Calculated properties

crystal	symmetry	functional	remark	formation energy referenced to the I41md phases of NiBiO<sub>4</sub> and NiSbO<sub>4</sub> [meV atom⁻¹]
Bi1 Ni2 O8 Sb1	Imm2, no. 44	rMS-RPBEl	doubtful: it includes the strain energy of another functional's geometry	6.453